DFT results

optPBE-vdW gives an Al-on-Ge substitution (4-fold site) in ordered LaZn₂Sn₀.₅Ge₁.₅ [No. 21] (1/9 substitution) a DOS near EF (about ±0.4 eV) of 0.437 states/eV per atom.

PET-OMat-S (machine-learned potential) predicts that the (10-11) surface of SrTiO3 [R-3] (13.3 Å film) has a surface energy σ of 0.61 J/m².

r2SCAN gives the (100) Ta₈Mo surface [No. 139] (14.7 Å thick film) a DOS near EF (about ±0.2 eV) of 0.860 states/eV per atom.

PBEsol predicts that the (001) SrMg₆La₅ surface [No. 71] (8.4 Å thick film) has a surface energy σ of 0.89 J/m².

PBEsol predicts that Mg₈Bi [No. 139] has a DOS near EF (about ±0.2 eV) of 0.407 states/eV per atom, a modulus of rigidity (Hill average) of 17.95 GPa, a Young's modulus (Voigt–Reuss–Hill average) of 46.69 GPa, an elastic stiffness c11 of 61.74 GPa, an elastic stiffness c12 of 29.09 GPa and an elastic stiffness c13 of 28.14 GPa.

LDA predicts that a 2D sheet of Y₂CBr₂ [No. 166] (number of layers: 1) has a CBM depth below vacuum of 5.09 eV.

HSE06 predicts that FePdPt3 [Cm] has a calculated bandgap energy of 0.00 eV.

PBEsol predicts that a Hg-on-Zn substitution in ordered ZnSnAs₁.₅Sb₀.₅ [No. 5] (1/8 substitution) has a substitutional energy of 0.59 eV.